DFT results

Ge(100)(2×1)-Cl, one Cl atop each dimer atom, etch step (*Ge)GeCl3 + Cl(g) → *Ge• + GeCl4(g) (Cl• breaking the last Ge-Ge back bond; once the site has reacted with 2 Cl2), in-plane supercell area: 1.28 nm2 by r2SCAN+rVV10 (remark: includes the strain of a crowded layer) => change in zero-point energy from the adsorbed state to the transition state -0.01 eV
bare Si(111)-(2×2) surface with adatoms, reaction Si2H6(g) → Si2H5* + H* (dissociative adsorption; Si2H5 goes to the Si rest atom and H to the Si adatom) at an adatom and the nearest rest atom (bare Si and bare Si), 1.54 nm² simulation cell by r2SCAN+rVV10 => ΔE$_{ZPE}$ of the intrinsic activation barrier (adsorbed state → TS) -0.08 eV, ΔZPE of the transition state relative to the separated reactants -0.05 eV, change in zero-point energy on adsorption, before reaction 0.03 eV, change in the product's energy relative to the separated reactants on including ZPE 0.05 eV
α-cristobalite SiO$_{2}$(101) with 4.9 Q3 silanols per nm², etch step (*O)3Si(OH) + H2O(g) → (*O)2Si(OH)2 + *OH (H2O breaking the Si-O back bond), in-plane supercell area: 1.63 nm2 by r2SCAN+rVV10 => change in zero-point energy from the adsorbed state to the transition state -0.09 eV, zero-point correction to the apparent activation barrier, measured from the separated reactants 0.02 eV, ZPVE correction to the adsorption energy before reaction 0.11 eV, zero-point correction to ΔE$_{r}$, infinitely separated reactants to product 0.11 eV
H-covered Si(001)-(2×1) with rebonded SB step edges, apart from the reacting sites, reaction Si2H6(g) → SiH3* + SiH3* (dissociative adsorption) at two neighbouring rebonded atoms at a step's foot (bare Ge and bare Ge), 4.73 nm² simulation cell by r2SCAN+rVV10 => ΔE$_{ZPE}$ of the intrinsic activation barrier (adsorbed state → TS) 0.01 eV, ΔZPE of the transition state relative to the separated reactants 0.01 eV, change in zero-point energy on adsorption, before reaction 0.01 eV, change in the product's energy relative to the separated reactants on including ZPE 0.04 eV
clean NiO(100), etch step CF4(g) → CF3 (on 1 Ni and 1 O) + F (on 1 Ni) (CF4 breaking its C-F bond), in-plane supercell area: 1.38 nm2 by r2SCAN+rVV10 (remark: its electronic state is in doubt; no Hubbard U) => change in zero-point energy from the adsorbed state to the transition state -0.10 eV, zero-point correction to the apparent activation barrier, measured from the separated reactants -0.09 eV